Calculated properties

| formula | space group | theory | free-carrier plasma energy [eV] |
|---|---|---|---|
| NiRh3Si8 | Pm-3m | r2SCAN, from the optical spectrum | 4.27 |
| CaTb₃Sc₄Te₈ | #166 | r2SCAN, from the optical spectrum | 4.10 |